Simulation summary

Compound; System; Method; Remark; Result
GaN (gallium mononitride); complex formed by a Li dopant on a Ga site and a Mn dopant on a Ga site, q = +1, S = 1/2, approximate Cs symmetry; hybrid DFT (HSE06); "the ground state is unsure; may not be the lowest state of this charge; may be spin-contaminated"; "net spin on all the Ga atoms 0.11 electrons; net spin on all the Li atoms -0.02 electrons; net spin on all the Mn atoms 2.18 electrons; net spin on all the N atoms -1.27 electrons"
GaP (gallium monophosphide); complex formed by an O dopant on a P site and a Ga vacancy defect, -1 charge state, S = 1/2, symmetry close to C1; hybrid DFT (HSE06); -; "net spin on all the Ga atoms 0.10 electrons; net spin on all the O atoms 0.00 electrons; net spin on all the P atoms 0.90 electrons"